Computed values

| compound | case | theory | result |
|---|---|---|---|
| interstitially dissolved carbon at the asymmetric 86° boundary between (8 -9 1 5) and (4 -3 -1 -15) facing planes in hcp ruthenium | number 62 of 84 candidate sites, most stable first, ranked by a machine-learned force field, solute areal density 0.97 nm⁻² | r2SCAN meta-GGA | shortest C-Ru contact 1.97 Å; C solute Bader net charge -0.91 e; atomic volume of the C solute (Voronoi) 8.1 Å^3 |
| interstitial C at the Σ5 (210)[001] symmetric tilt grain boundary in CsCl-type RuAl | 2.51 solute atoms per nm² | r2SCAN meta-GGA | shortest C-Ru contact 1.92 Å; shortest C-Al contact 2.37 Å; expansion normal to the boundary relative to the clean boundary 0.17 Å |